First-principles data

When H on As's site in zinc-blende InAs (F-43m) (neutral, H relaxed off the site, like an interstitial beside a vacancy) is calculated with r2SCAN meta-GGA (remark: the host's gap nearly or wholly closes in this functional), the on-site force constant of H along the softest direction is 1.1 eV/Å², the intermediate principal value of the onsite force-constant tensor Φ$_{ii}$ of the hydrogen atom is 1.4 eV/Å² and the maximum principal value of the onsite force-constant tensor Φ$_{ii}$ of the hydrogen atom is 3.3 eV/Å².